Computed values

1. HgZn₃Se₂Te₂ (space group P3m1), In substitutional on Zn (next to 4 Se), 1 out of 12: r²SCAN+rVV10 substitution energy 0.99 eV
2. AgF (space group P63/mmc), (10-10) surface, 7.9 Å film: r²SCAN surface energy per unit area 0.44 J/m^2
3. Co₃Pt₂Al (space group P4/mmm), (110) face, 7.6 Å thick layer: r²SCAN magnetization M 1.00 μB/atom
4. Y₅N (space group R3̄m): PET-OMAD-S (machine-learned potential) min. optical phonon freq. at Γ (imag. as negative) 35.73 cm-1
5. Ba₃MnN₃ (space group P6₃/m), Sr substitutional on Ba, 1 out of 12: GAM (remark: doubtful) total spin moment per cell 3.832 μ_B
6. AgAlSeS (space group I2₁2₁2₁): GAM formation energy from the elements -0.36 eV per atom
7. Sc4Mo4B3C3 (space group P-1): r²SCAN D(E) averaged from about 0.4 eV below to about 0.4 eV above EF 0.457 states/eV per atom, E_mix (ref. Sc₂Mo₂C₃ and Sc₂Mo₂B₃, both C2/m) 9.852 meV per atom
8. Ta₄WCr (space group P4/mmm): GGA-PBEsol min. optical phonon freq. at Γ (imag. as negative) 42.85 cm-1
9. Sc₅ZrRu₆ (space group Immm), (001) face, 20.2 Å thick layer: BEEF-vdW (remark: doubtful: it includes the strain energy of another functional's geometry) surface energy per unit area 1.89 J/m^2
10. Ca₉Bi₃N₂ (space group P3̄m1), neutral N vacancy, 28 atoms per supercell: BLYP D(E) averaged from about 0.4 eV below to about 0.4 eV above EF 0.544 states/eV per atom
11. rocksaline MgMoN₂, As substitutional on Mg, 1 out of 8: r²SCAN substitution energy 6.93 eV
12. In₄AlN₅ (space group I4̄m2): GGA-PBEsol formation energy from the elements -0.24 eV per atom
13. Ti₂VSn (space group P4/mmm), (110) face, 7.0 Å thick layer: PET-OMat-S (machine-learned potential) surface energy per unit area 1.49 J/m^2
14. V₂PtSi₂ (space group P4/mbm): r²SCAN formation energy from the elements -0.56 eV per atom
15. Ba₂CuN₂ (space group I4/mmm): HSE06 D(E) averaged from about 0.4 eV below to about 0.4 eV above EF 0.492 states/eV per atom
16. Sc4RhInGa2 (space group R-3m), (10-10) surface, 5.5 Å film: PET-OMat-S (machine-learned potential) surface energy per unit area 1.15 J/m^2
17. MnFe₂Co (space group Pmm2), (110) face, 7.9 Å thick layer: PET-OMat-S (machine-learned potential) surface energy per unit area 2.63 J/m^2
18. Na2MnSnSe4 (space group I-4), Ga substituting for Sn, 1 in 4: MS1 (remark: doubtful: the moment doesn't fit the electron count, so bands are partly filled on this k-mesh) computed widest DOS gap near the Fermi level EF 1.057 eV, computed HOMO-LUMO gap 0.000 eV
19. Co₄Rh₂Ni₅ (space group P1): MACE-MPA-0 (machine-learned potential) V/N 11.7 Å3/atom
20. InBi (space group Pmmn), (010) face, 8.5 Å thick layer: HISS+SOC (remark: doubtful: it includes the strain energy of another functional's geometry) surface energy per unit area 0.33 J/m^2
21. InGaSSe (space group Pmn2₁), (100) face, 5.8 Å thick layer: HLE16 ionization potential 6.63 eV
22. Y₂AgNi₃Ge₄ (space group C222), Zn substitutional on Ge (site 2 of 3), 1 out of 12: GGA-PBEsol D(E) averaged from about 0.4 eV below to about 0.4 eV above EF 0.496 states/eV per atom
23. TaRu3 (space group R-3m): GGA-PBEsol V/N 14.3 Å3/atom
24. face-centered cubic Ni, substitutional Sb, 1 out of 27: PBEsol+SOC (remark: doubtful) total spin moment per cell 13.49 μ_B